| compound | symmetry | case | method | remark | magnetic moment [μ_B/atom] |
|---|---|---|---|---|---|
| Al<sub>3</sub>Cr<sub>2</sub> | P4<sub>1</sub>32 | (0 0 1) face, 12.9 Å slab | r2SCAN+rVV10 | doubtful | 0.40 |